Simulation summary

With r²SCAN, we obtain for the 119Sn Mössbauer spectrum of intermetallic Ca$_2$AgSn$_8$ (space group #123) a mean isomer shift against CaSnO3 or SnO2 of 2.64 mm/s.
With r²SCAN, we obtain for Mg$_4$VN$_4$ (magnesium vanadium nitride) (space group #2) a mean Bader basin volume (Mg) of 5.5 Å³, a mean Bader basin volume (V) of 8.2 Å³ and a mean Bader basin volume (N) of 18.4 Å³.
With r²SCAN, we obtain for Au$_5$Ga$_2$Sb$_2$ (gold gallium antimonide) (space group #2) a calculated band gap of 0.00 eV.
Calculations on GdCoOsSi$_2$ (gadolinium cobalt osmium silicide) (space group #119) with r²SCAN yield a net moment of 0.00 μB per atom.
With HSE06, we obtain for C$_{12}$H$_{19}$N$_3$O$_5$ (space group #5) a calculated band gap of 4.83 eV.
Calculations on CoSn8 (space group P-62m) with r²SCAN yield an energy of formation of 0.18 eV per atom.
With r²SCAN, we obtain for TbNi10Si2 (space group P4/nmm) a unscreened plasma energy of free electrons of 2.90 eV, a least unscreened plasma energy over polarisations of 2.65 eV, a lowest plasmon of 15.79 eV, a plasmonic quality −ε1/ε2 at 633 nm of 0.21, a sunlight absorbed by an opaque piece of 36 % and a daylight through a 10 nm film of 20 %.
Calculations on Ra$_3$MgTaNbO$_9$ (space group #156) with r²SCAN yield a nearest neighbours (Nb–O) of 1.93 Å, a nearest neighbours (Ta–O) of 1.94 Å, a nearest neighbours (Mg–O) of 2.16 Å and a nearest neighbours (Ra–O) of 2.92 Å.
Calculations on intermetallic Ti$_2$WCu (space group #225) with r²SCAN yield a reflectance (450 nm) of 55 %, a reflectance (550 nm) of 57 %, a reflectance (633 nm) of 65 % and a reflectance (650 nm) of 64 %.
With r²SCAN, we obtain for intermetallic HfRhAl$_5$ (space group #123) a mean interband ε2 from 800 to 2500 nm of 18.
With r²SCAN+rVV10 shifted to the HSE06 gap, we obtain for NbOI2Br (space group C2) a refractive index at 589 nm (along b) of 2.96, a refractive index at 589 nm (at 48° from c) of 3.20 and a refractive index at 589 nm (at 19° from a) of 3.75.
Calculations on intermetallic Ti$_3$VGa$_2$ (space group #164) with r²SCAN yield an interband ε2 (3 eV) of 19 and an interband ε2 (5 eV) of 7.3.
Calculations on SiI$_2$Br (space group #12) with r²SCAN+rVV10 yield a volume of 38.8 Å³ per atom.
Calculations on HfNi5Si (space group P4/mmm) with r²SCAN yield a states at Fermi level with spin-orbit coupling of 0.24 per eV per atom and a cohesive energy with spin-orbit coupling of 5.23 eV/atom.
With r²SCAN+rVV10, we obtain for Sr$_5$PbS$_6$ (strontium lead sulfide) (space group #12) an energy above hull of 6 meV/atom, a cohesive energy of 4.79 eV/atom, a density of 4.28 g/cm³ and a formation energy with spin-orbit coupling of -2.163 eV/atom.
Calculations on In2CrF5 (space group C2/m) with r²SCAN+U+rVV10 yield an electron density of states mass of 3.5 m_e, an effective density of conduction states at 300 K of 1.6e+20 per cm³, a distance to the next conduction band of its spin of 0.34 eV, a hole mass of 1.3 m_e, a hole density of states mass of 3.0 m_e and an effective density of valence states at 300 K of 1.3e+20 per cm³.